## 2.5 nm HfO2 film on 0.7 nm SiO2 with a top electrode of TiC, 3 N in the oxygen atomic layer and 4 Ga in the contact layer
VASP (PBE) results
transistor threshold voltage VTH: 0.650 V
log₁₀(J_gate): -9.46 A/cm²
effective metal work function: 4.86 eV